r2SCAN+U predicts that NiCr3O6 [R3] has an electrons per atom (filled shells, Ni 3d) of 8.2, a band centre from the valence band top (filled shells, Ni 3d) of -3.13 eV, an electrons per atom (filled shells, Cr 3d) of 4.0, a band centre from the valence band top (filled shells, Cr 3d) of -2.65 eV, an electrons per atom (filled shells, O 2p) of 5.0 and a band centre from the valence band top (filled shells, O 2p) of -3.78 eV.
DFT-r2SCAN predicts that Sc5Sb4S [I4/mmm] has a unscreened plasma energy of free electrons of 2.75 eV, a least unscreened plasma energy over polarisations of 1.97 eV, a lowest plasmon of 16.09 eV, a sunlight absorbed by an opaque piece of 57 %, a daylight through a 10 nm film of 31 % and a width of hyperbolic range of 0.00 eV.
DFT-r2SCAN gives Y10Ge3Te3 [P-62m] a magnetisation of 0.085 T and a spin polarisation at Fermi level of -7 %.
DFT-r2SCAN gives V2Pd8Cu [Immm] an electrons per atom (filled shells, V 3d) of 3.7, a band centre from the Fermi level (filled shells, V 3d) of -2.39 eV, an electrons per atom (filled shells, Pd 4d) of 9.3, a band centre from the Fermi level (filled shells, Pd 4d) of -3.17 eV, an electrons per atom (filled shells, Cu 3d) of 9.8 and a band centre from the Fermi level (filled shells, Cu 3d) of -2.30 eV.
DFT-r2SCAN predicts that Pd4SnSb [Pnma] has a volume of 17.2 Å³/atom.
r2SCAN+rVV10 gives NbVSe5 [P21/m] a quadrupole coupling size (V) of 1.20 MHz and a highest NQR line (V) of 0.235 MHz.
DFT-r2SCAN gives Laves phase U2Fe3Ge an electrons per atom (filled shells, U 6d) of 3.1, a band centre from the Fermi level (filled shells, U 6d) of -2.89 eV, an electrons per atom (filled shells, U 5f) of 3.0, a band centre from the Fermi level (filled shells, U 5f) of -1.13 eV, an electrons per atom (filled shells, Fe 3d) of 6.7 and a band centre from the Fermi level (filled shells, Fe 3d) of -2.62 eV.
DFT-r2SCAN predicts that Ba2Zn2AsPO [Cm] has a distance to the next valence band of 0.00 eV.
r2SCAN+rVV10 predicts that C20H26N10O14 [P-1] has a distance to the next valence band of 0.13 eV.
r2SCAN+rVV10 predicts that ZrTeS [Pm] has an interband ε2 (3 eV) of 7.8 and an interband ε2 (5 eV) of 8.4.
r2SCAN+U gives LiVSi2O6 [P21/c] a quadrupole coupling size (V) of 10.4 MHz and a highest NQR line (V) of 2.23 MHz.
DFT-r2SCAN predicts that Ca2CuAlO5 [Ima2] has a bulk over shear modulus of 2.03, a longitudinal sound speed of 7.67 km/s, a transverse sound speed of 4.18 km/s, a mean sound speed of 4.66 km/s, a Debye temperature of 613 K and a minimum lattice thermal conductivity of 1.7 W/(m K).
DFT-r2SCAN predicts that Ca8GaGe2 [C2/m] has a plasma frequency of 1.69 eV, a rms Fermi velocity of 3.12 ×10⁵ m/s, a resistivity times mean free path of 59.4 ×10⁻¹⁶ Ω m², a lowest plasma frequency of 1.12 eV, a highest plasma frequency of 1.97 eV and a resistivity times mean free path along best axis of 48.0 ×10⁻¹⁶ Ω m².
DFT-r2SCAN predicts that La7Sn3 [C2/m] has an electrons per atom (filled shells, Sn 5p) of 2.8 and a band centre from the Fermi level (filled shells, Sn 5p) of -1.86 eV.
r2SCAN+rVV10 gives C14H14CoN2O8 [P-1] a largest spin moment within a sphere of 2.56 μB.
DFT-r2SCAN predicts that Mg4Au [I4/m] has an electrons per atom (filled shells, Au 5d) of 9.8 and a band centre from the Fermi level (filled shells, Au 5d) of -5.32 eV.
r2SCAN+U gives kagome-staircase Ni3V2O8 an elastic constant (C44) of 64.5 GPa, an elastic constant (C55) of 75.6 GPa and an elastic constant (C66) of 68.9 GPa.
DFT-r2SCAN gives Sc2Mg2Au3 [R-3m] an elastic constant (C11) of 122 GPa, an elastic constant (C12) of 68.3 GPa, an elastic constant (C13) of 47.9 GPa, an elastic constant (C33) of 128 GPa, an elastic constant (C44) of 29.8 GPa and an elastic constant (C14) of -1.6 GPa.
r2SCAN+rVV10 predicts that Tl2HgPuCl6 [R3] has a hole mass (in the ab plane) of 3.7 m_e and a hole mass (along c) of 2.1 m_e.
As measured, In2Te3 (α, F-43m) has a band gap of 1.1 eV (298 K). DFT-HSE06 predicts that In2Te3 [C2/m] has a calculated band gap of 0.07 eV.
DFT-r2SCAN predicts that Ti2Co4Al3 [P-3m1] has a site moments (Ti) of -0.18 μB.
r2SCAN+rVV10 gives C6H22N2O6P2 [P21/c] a distance to the next valence band of 0.00 eV.
DFT-r2SCAN gives Zr3NiGa3 [C2/m] a states at the Fermi level per eV per atom of its element (Zr 4d) of 0.99, a states at the Fermi level per eV per atom of its element (Ni 3d) of 0.63, a states at the Fermi level per eV per atom of its element (Ga 4s) of 0.012 and a states at the Fermi level per eV per atom of its element (Ga 4p) of 0.20.
r2SCAN+U predicts that SrCrF4 [I4/mcm] has a quadrupole coupling size (Cr) of 3.27 MHz, a highest NQR line (Cr) of 1.76 MHz, a field gradient Vzz (F) of 5.14 ×10²¹ V/m² and a field gradient's asymmetry (F) of 0.37.